Ag3 Cl4 Cs2 I2 Li1 [P1] by HSE06 (remark: doubtful: it includes the strain energy of another functional's geometry) → alloy formation enthalpy from the P21/m parent compounds CsLi2Cl2I and CsAg2Cl2I -0.899 meV/atom